First-principles data

formula & symmetry & case & theory & remark & substitution energy [eV] \\
\hline
Sr$_2$Zn$_2$As$_3$ & C2/m, monoclinic & gallium on the zinc site (site 1 of 2), substitution level 1/12 & PET-MAD-S 1.6+D3(BJ) (machine-learned potential) & - & 0.19 \\
A15 Nb$_3$Ir & - & rhenium on the iridium site, substitution level 1/8 & PBEsol & doubtful & 0.95 \\
Mg$_2$Pt$_3$Si & R-3m, rhombohedral & copper on the magnesium site, substitution level 1/8 & r2SCAN & - & 1.57 \\
L12 TiCo$_3$ & - & antimony on the cobalt site, substitution level 1/24 & r2SCAN & doubtful: the cells may differ in a second way, such as a distortion that only some of them made, so their differences needn't come from the stated change & 0.41 \\
CuAu-type NbIr & - & silver on the niobium site, substitution level 1/16 & r2SCAN & - & 1.89 \\
Pt$_2$Ge & P31m, trigonal & gallium on the platinum site (11-fold site), substitution level 1/18 & PET-MAD-S 1.6 (machine-learned potential) & - & -0.17 \\
Ti$_5$In$_{11}$ & P4mm, tetragonal & zinc on the indium site (site 6 of 7), substitution level 1/22 & PBEsol & - & 0.02 \\
SnS$_2$ & R-3m, rhombohedral & magnesium on the tin site (site 1 of 2), substitution level 1/12 & HSE06 & doubtful: it includes the strain energy of another functional's geometry & 1.67 \\